| compound | symmetry | case | method | remark | result |
|---|---|---|---|---|---|
| pre-reaction complex for the gas-phase abstraction reaction Al(C₂H₅)₃ + H → Al(CH₃CH)(C₂H₅)₂ + H₂ | - | doublet | ωB97X-D3(BJ) | - | entropy at 298 K and 1 bar relative to the separated reactants -81.4 J/(mol K); Al-H distance (additional bond between the two reactants) 1.60 Å; Al-H Mayer bond order (additional bond between the two reactants) 0.96; total Hirshfeld charge on the first reactant's atoms 0.19 e; net spin population on the first reactant's atoms 0.98 |
| adsorbate-free Pt(111) surface | - | ordered monolayer of the alcohol C8H18O (R-OH → RO* + ½ H2, R = octyl), 5 molecules per nm², 1 per cell | optB88-vdW on rev-vdW-DF2 geometries | this kind of calculation missed its lab check; such changes were mostly too negative; noisy by about 0.05 eV | change in work function on coating -1.22 eV |
| AuAl₂ intermetallic | No. 225 | point defect Arᵢ, another low site, Ar takes a site of Al and pushes that atom out, Ar next to 4 Au and 7 Al, host Al displaced off the lattice sites, 0.39 Å from the nearest ideal Al site | r2SCAN meta-GGA | - | shortest Ar-Au distance 2.61 Å; shortest Ar-Al distance 2.95 Å |
| amorphous InGaZnO_x (In/Ga/Zn molar ratio 1/2/1) | - | O atom (bonded to 1 In and 2 Ga at 1.85 to 2.09 Å), defect-free, quenched sample 8 | LAK on r2SCAN geometries | such values missed their lab check; a learned potential made the glass | quadrupole coupling C_Q of ¹⁷O 4.82 MHz |
| Ni/GaAs(110) (single adatom, bare surface) | - | - | r2SCAN+rVV10 | this method missed its lab check on metal adatoms; the adatom is metastable, as it's lower once it enters or rearranges the surface | adsorption energy from the free atom (negative if bound) -2.601 eV |
| vitreous GeS₂ | - | reaction Ge-S + H2 → Ge-H + H-S of one molecule with one Ge-S bond, at one 2.22 Å bond picked as typical, with the attacked Ge bonded to 4 S, and the leaving S to 2 Ge at an angle of 106° to the bond | rev-vdW-DF2 on r2SCAN+rVV10 geometries | not checked against measurements; a learned potential made the glass | energy of the molecule beside the bond before it reacts (relative to the free gas and the empty glass) -0.08 eV |
| amorphous In-Ga-O with In:Ga = 1:2 | - | O atom (bonded to 1 In and 2 Ga at 1.83 to 2.12 Å), defect-free, quenched sample 5 | LAK on r2SCAN geometries | such values missed their lab check; a learned potential made the glass | quadrupole coupling C_Q of ¹⁷O 4.09 MHz |
| clean TiN(100) surface | - | one impact of a neutral 35 eV Ar atom, incident along the normal, aimed at a point 0.1 Å from the highest atom, which is N, on a line that passes 0.10 Å from N at the top and 0.10 Å from Ti 2.2 Å below the top, slab at 0 K, at the moment of the greatest force on the projectile | r2SCAN meta-GGA | not checked against measurements; one trajectory, not a mean | potential energy (relative to the slab at rest and the projectile far away) 17.77 eV |